Calculated properties

crystal & symmetry & system & method & remark & result \\
\hline
the Σ11 (441)/(-2-25)[1-10] asymmetric tilt grain boundary in fcc Ag & - & - & PBEsol + Landauer transport & the same calculation in r2SCAN missed its lab check; a lower structure may exist; may depend on the cell's size & AR 0.177 fΩ m²; mean reflection coefficient for electrons arriving from the (441) grain 14.9 %; mean reflection coefficient for electrons arriving from the (-2-25) grain 12.1 %; ballistic Landauer conductance per unit area 0.7630 ×10¹⁵ S/m² \\
SiH2F2 adsorbed on Co/Si-terminated CoSi(100) & - & - & optB88-vdW//rev-vdW-DF2 & the same calculation in rev-vdW-DF2 missed its lab check; some starts fell apart, so it may be short-lived & E_ads (negative if bound) -1.16 eV; ΔE_f (vs. HF(g), SiH4(g), H2(g)) -3.74 eV \\
amorphous Si3N4 film surface with NH2 and NH site densities of 4.3 and 4.3 nm⁻², respectively & - & SiH3Cl adsorbed, slab cell with a surface area of 1.16 nm² & transition-state theory on rev-vdW-DF2//r2SCAN+rVV10 & not checked against measurements; one patch of a glass that a learned potential made; the slab has a lower form & Arrhenius activation energy for molecular desorption (250 °C) 0.66 eV; log10 of the molecular desorption rate constant in s⁻¹ at 150 °C 9.1; log10 of the molecular desorption rate constant in s⁻¹ at 250 °C 10.6; log10 of the molecular desorption rate constant in s⁻¹ at 350 °C 11.6; log10 of the molecular desorption rate constant in s⁻¹ at 450 °C 12.3 \\
V_O near the a-Al2O3/a-InGa3Zn2O8 interface & - & 1.9 Å deep in the a-Al2O3 layer measured from interface 1, bonded to 2 Al and 1 Ga & HSE06 & one site in one model; one charge is only metastable; a nearby site is lower; a lower state of another sort isn't counted; a lower structure may be missing; this method missed its lab check & E_t − E_v (+2/0), a-Al2O3 2.95 eV; E_C − E_t (+2/0, a-Al2O3) 2.49 eV \\
interstitial O in a non-crystalline In-Ga-Zn mixed oxide (In:Ga:Zn = 4:1:1 by moles of metal) & - & at a site where it rests at charge 0 as a peroxide ion, with O bonded to In at 2.32 Å, In at 2.35 Å, Zn at 2.49 Å, and O bonded to In at 2.24 Å, In at 2.27 Å, In at 2.62 Å & HSE06 & a learned potential made the glass; not checked against measurements, and a related check on crystals missed; the RPA puts such levels lower in energy; one site in one model; includes a lasting rearrangement of the glass & transition level (0/2-) below E_c 0.58 eV \\
aqueous cleavage of the Si-O bond of Si(OH)2-O in the ring Si(OH)2O(SiH2O)2 (a cluster model of strained SiO2) by water (helped by H3PO4) & - & 3 extra explicit H2O, [etchant] = 1 M, associative pathway & PBE0-D3(BJ)/SMD//B3LYP-D4 & this method missed its lab check; in ωB97M-V/SMD it lies below a neighboring minimum, so is no barrier from that side & ΔG‡(TS2, H transfer) measured from the separated reactants at 25 °C 56.5 kJ mol⁻¹ \\
ZrO2 with an amorphous structure & - & one H2O molecule, lowest-energy interstitial site of one cell, centre 1.95 Å from the nearest pristine host atom, shortest contact with the host H···O 1.36 Å, static configuration & r2SCAN+rVV10 & a learned potential made the glass; bonds of the glass change; for the intact gas, which may also react with the glass & harmonic wavenumber ν̃ of the highest-frequency guest mode in a rigid glass matrix 2940 cm⁻¹; harmonic vibrational frequency of the guest's 2nd highest mode with the glass atoms frozen 2050 cm⁻¹; 3rd highest harmonic vibrational wavenumber of the guest in the rigid glass 1660 cm⁻¹; 4th highest harmonic normal-mode frequency of the gas species with the glass network fixed 1160 cm⁻¹; 5th highest harmonic normal-mode frequency of the gas species with the glass network fixed 990 cm⁻¹; 6th highest harmonic normal-mode frequency of the gas species with the glass network fixed 930 cm⁻¹ \\
NHCHCHNH adsorbed on Al/Ni-terminated NiAl(110) & - & - & RPBE//rev-vdW-DF2 & the same calculation in rev-vdW-DF2 missed its lab check & E_ads (negative if bound) -0.80 eV; ΔE_f (vs. NH3(g), CH4(g), H2(g)) 4.23 eV \\
gas-phase reaction AsH2(OEt) → AsH2 + OEt & - & - & a collision-limit estimate on CCSD(T)//PBE0-D3(BJ) & not checked against measurements & log10 of the upper limit to the high-pressure-limit rate constant (s⁻¹) at 200 °C -11.8; log10 of the upper limit to the high-pressure-limit rate constant (s⁻¹) at 300 °C -6.4; log10 of the upper limit to the high-pressure-limit rate constant (s⁻¹) at 400 °C -2.6 \\
bixbyite-structure In2O3(111) fluorinated to 3.4 F per nm² & - & reaction In* + 3 F* + Al(CH3)3(g) → In vacancy + InF2(CH3)(g) + AlF(CH3)2(g) at a top In atom (originally bonded to 3 O and 3 F), A = 1.78 nm² per surface cell & rev-vdW-DF2//r2SCAN+rVV10 & r2SCAN+rVV10 missed its lab check on which materials etch & overall reaction energy per atom removed 3.77 eV \\
bond-breaking step N2H4* → NH2NH* + hydrogen adatom on rhodium (111) with a preadsorbed NH density of 4.0 nm⁻² & - & lateral cell area: 1.01 nm² & rev-vdW-DF2 & this method missed its lab check on clean surfaces' barriers & activation barrier relative to the adsorbed reactant 0.81 eV; E_a of the reverse step, with the products adsorbed apart as the reference 1.00 eV; difference in gas-referenced transition-state energy between the covered and clean surfaces (covered − clean) 0.33 eV \\
OH occupying one Se site in an unsupported 1T-phase ZrSe2 monolayer & - & - & HSE06 & depends on the cell's size; one charge is never the lowest in HSE06 (negative U); such values missed their lab check & acceptor level (0/-) above E_v 0.81 eV; acceptor level (0/-) below E_c 0.40 eV; CTL (0/-1) w.r.t. vacuum -5.37 eV \\
amorphous InGaZnO4 & - & O atom (neighbours Ga at 1.84 Å (which has 4 O), Zn at 1.87 Å (4 O), Zn at 1.94 Å (5 O); 2.57 Å from the defect) at interstitial H (charge 0; as H on metal; nearest metals Zn at 2.0 Å, Ga at 2.5 Å, Zn at 2.6 Å, Ga at 2.8 Å and Ga at 3.2 Å) & HSE06 on r2SCAN geometries & a learned potential made the glass; the structure isn't a minimum in HSE06; this form is never the stable one in HSE06 & site-projected s spin magnetisation (PAW sphere) 0.002 electrons; on-site p spin magnetisation within the PAW radius 0.042 electrons \\
the reaction CH2N* → CH2* + N* on Mo/N-terminated β-Mo2N(001) & - & - & harmonic transition-state theory on RPBE//rev-vdW-DF2 & - & lg(k_fwd/s⁻¹) at 200 °C 0.7; lg(k_fwd/s⁻¹) at 300 °C 2.9; lg(k_fwd/s⁻¹) at 400 °C 4.5; log10 k_b (s⁻¹ per site, unit coverages) at 300 °C -0.7 \\
non-crystalline In-Ga oxide of metal composition In:Ga = 3:1 & - & Ga atom (neighbours O at 1.79, 1.86 and 1.87 Å; H at 1.61 Å; nearest metal In at 2.99 Å; 1.61 Å from the defect) at an O vacancy holding two H (charge +2; as one H on metal and a hydroxyl; the missing O was bonded to 1 In and 2 Ga; nearest metals In at 1.8 Å, Ga at 1.8 Å, Ga at 2.7 Å, Ga at 2.9 Å and Ga at 3.5 Å) & HSE06 ΔSCF on r2SCAN geometries & not checked against measurements; a learned potential made the glass; without the cell's charged background, about 0.2 eV higher per unit of positive charge & XPS chemical shift ΔE_b of the Ga 2p level relative to its mean in the defect-free film 0.01 eV \\
layered hexagonal Al0.67Sc0.33N doped with 16.7 cat% B, held flat & - & in-plane cell vectors of the wurtzite phase's (0001) plane scaled by -2% biaxial strain, one special quasi-random Al24Sc16B8N48 cell & r2SCAN+rVV10 & not checked against measurements & energy above the wurtzite film 236.1 meV per formula unit \\
SiCl3I adsorbed on the Si-terminated NbSi2(10-12) surface & - & - & r2SCAN+rVV10//rev-vdW-DF2 & the same calculation in rev-vdW-DF2 missed its lab check & E_ads (negative if bound) -0.56 eV; E_f (vs. HCl(g), SiH4(g), HI(g), H2(g)) -3.70 eV \\
gas-phase reaction Si(CH3)2(N(CH3)2)2 + cyclo[NHSiH2NHSiH2] → Si(CH3)2(N(CH3)2)(cyclo[NSiH2NHSiH2]) + HN(CH3)2 & - & second reactant: a molecular model of a silazane ring of two Si; surface modeled: silicon nitride & ωB97X-D3(BJ) & a structure keeps a stray imaginary mode & Δ‡S at 298 K and 1 bar (singlet PES, referenced to separated reactants) -197.4 J/(mol K); ZPVE term in the enthalpy barrier for the singlet channel with respect to infinitely separated reactants 9.6 kJ mol⁻¹ \\
Au & Fm-3m & freestanding 0.73-nm-thick (110)-oriented thin film, 5 monolayers, 300 K, transport along [1-10] & r2SCAN & not checked against measurements & ballistic conductance per unit width at E − E_F = -0.2 eV 8.73 G₀/nm; ballistic conductance per unit width at E − E_F = -0.1 eV 8.88 G₀/nm; ballistic conductance per unit width at E − E_F = +0.1 eV 8.98 G₀/nm; ballistic conductance per unit width at E − E_F = +0.2 eV 9.12 G₀/nm \\
isolated Cu adatom on Cu(111) with 0.25 ML of Co substituted into the surface layer & - & - & r2SCAN+rVV10 & not checked against measurements; the added element's arrangement is assumed & E_a for hopping along the fast-diffusion direction 0.006 eV \\
interstitial O in a non-crystalline In-Ga-Zn mixed oxide (In:Ga:Zn = 1:2:1 by moles of metal) & - & at a site where it rests at charge 0 as a peroxide ion, with O bonded to Ga at 1.97 Å, Zn at 2.06 Å, and O bonded to In at 2.15 Å, In at 2.16 Å, Fermi level at the conduction band minimum, against ½O2 & HISS & a learned potential made the glass; not checked against measurements, and a related check on crystals missed; a single hole may be bound too weakly; one site in one model & formation energy at charge -1 0.15 eV \\
product complex of the gas-phase abstraction MoH2Cp2 + O → MoHCp2 + OH & - & triplet multiplicity & ωB97X-D3(BJ) & - & distance between the Mo and H atoms whose bond is broken in the reaction 2.53 Å; Mayer bond order of the reaction's scissile Mo–H bond 0.05; r(O–H) for the bond made in the reaction 0.96 Å; oxygen-hydrogen bond order from Mayer analysis for the bond that the reaction forms 0.95 \\
gas-phase dissociation PhCOOH → C7H5O2 (SMILES [O]C(=O)c1ccccc1) + H & - & parent molecule: benzoic acid & r2SCAN-D4//ωB97X-D3(BJ) & not checked against measurements & bond strength (BDE, 0 K) 4.25 eV \\
wurtzite AlN & - & zirconium at the aluminum position, in the q = +1 charge state & r2SCAN & such values missed their lab check & N 1s ΔBE (initial state, defective minus perfect crystal, 3-atom average at 2.0 Å from the defect center) 0.75 eV; N 1s E_B(defective) − E_B(pristine) in the initial-state picture for an atom 2.1 Å from the defect centre 0.89 eV; N 1s E_B(defective) − E_B(pristine) in the initial-state picture for an atom 2.9 Å from the defect centre 0.93 eV \\
HfO2:La,F (antipolar Pbca, La = 6.25% of cations, F = 3.12% of anions) & - & fully relaxed Hf30La2O62F2 supercell, one special quasi-random structure & r2SCAN & not checked against measurements & energy relative to the polar orthorhombic Pca2_1 phase -7.7 meV per formula unit \\
the gas-phase ligand exchange MoOCl4 + SiH3N(CH3)2 → MoO(N(CH3)2)Cl3 + SiH3Cl & - & - & ωB97X-D3(BJ) & - & length of the reacting Mo–Cl bond in the first reactant 2.27 Å; BO_Mayer(Mo–Cl) of the reacting bond in reactant 1 1.09; Mo partial charge in the first reactant (Hirshfeld scheme) 0.82 e; r(Si-N) for the reacting bond of reactant 2 1.72 Å; Si-N Mayer BO (reacting bond, reactant 2) 1.11; charge on the silicon centre in the second reactant by Hirshfeld partitioning 0.34 e \\
4-formula-unit SrTiO3 perovskite supercell with 3 Ba substituted for Sr & - & lowest arrangement found, (111) film clamped to the lattice of SrRuO3, space group Pm, pseudocubic axes a ≤ b ≤ c, single domain at 0 K and fixed strain & LDA & the same calculation in r2SCAN+rVV10 missed its lab check; functionals disagree over twofold along one direction; for one orientation of the dopants; the cell is polar, so this may be a frozen ferroelectric's response; omits the quantum motion that keeps real SrTiO3 non-polar & isotropic average of the static dielectric tensor 227; out-of-plane static κ 208; static relative permittivity along the a axis 260; static permittivity ε_b 210; c-axis static dielectric constant 210 \\
low-cristobalite SiO2(101) with 4.9 single silanol groups per square nanometre & - & reaction O-HfCl3* + H2O → O-HfCl2(OH)* + HCl (co-reactant's ligand exchange; following O-H* + HfCl4 → O-HfCl3* + HCl; the grafted Hf is bonded to one O and one OH of the surface), lateral cell area of 1.63 nm² & RPBE//r2SCAN+rVV10 & not checked against measurements & adsorption energy of the reactant before it reacts (negative values mean binding) -0.51 eV; reaction energy from separated reactants to separated products 0.18 eV; reaction energy at the most stable site found, from separated reactants to separated products 0.14 eV; ΔE_rxn from the separated reactants to the adsorbed products, prior to desorption 0.37 eV; product desorption energy -0.19 eV \\
octafluorocyclobutane adsorbed on bare Ir(111) & - & not dissociated, surface concentration 0.98E14 cm-2 & r2SCAN+rVV10 & - & shortest nonbonded F···Ir distance between adsorbate F and surface Ir 3.14 Å; maximum adsorption-induced C–F bond length change 0.010 Å \\
gas-phase dissociative electron attachment e⁻ + ZnEt2(SMe2) → ZnEt(SMe2) + C2H5⁻ & - & - & ωB97M-V//ωB97X-D3(BJ) & not checked against measurements & thermochemical threshold E_th(0 K) 3.14 eV \\
amorphous SiBCN with 8 at.% H (Si28B24N54C8H10 model) & - & reaction B-C + HF → B-F + H-C of one molecule with one B-C bond, at one 1.64 Å bond picked for a low product, with the attacked B bonded to 1 N and 2 C, and the leaving C to 2 B and 2 Si at angles of 91°, 117° and 121° to the bond & r2SCAN+rVV10 & the glass is a bond-switching model; this glass's gap and easiest reactions may be those of defects & computed zone-center band gap of the bare supercell before adding the molecule 2.25 eV \\
bare W(110) & - & C atom (bonded to 2 H, C and S) of intact adsorbed EtSH, coverage 0.88 per nm² & PBEsol ΔSCF on r2SCAN+rVV10 geometries & not checked against measurements; at best metastable, as a reacted form is lower & core-level C 1s binding-energy shift (relative to C bonded to 2 H, C and S in gaseous EtSH, after adding the adsorbate-free surface's work function) -1.59 eV \\